{"formula": "WMoO6", "case": "sheet, -0.8% biaxial strain in its plane", "xc": "PBEsol", "remark": "doubtful", "electron affinity χ [eV]": 7.15}